DFT results

Task: estimate the rev-vdW-DF2 result for the band of the Si-N stretch of NH2 bonded to Si (one mode per cell) at the reacting site after the step N-H* + Hf(NEtMe)4 → N-Hf(NEtMe)3* + HNEtMe on α-cristobalite SiO2(101) with 4.9 NH2 per nm² (1.6 nm² cell) (remark: such values missed their lab check in r2SCAN+rVV10; one of several forms of this termination; the product may have lower forms).
Answer: harmonic wavenumber 900 cm-1